DFT results

[PBEsol, Reuss's bound at 300 K] Heusler Ni2TiAl: PBEsol-calculated K_Reuss at 300 K = 173 GPa
[PBEsol, Reuss's bound at 300 K] Ni2ZrAl [Fm-3m, #225]: PBEsol-calculated K_Reuss at 300 K = 159 GPa
[PBEsol, Reuss's bound at 300 K] L12 LuAl3 [Pm-3m]: PBEsol-calculated K_Reuss at 300 K = 82 GPa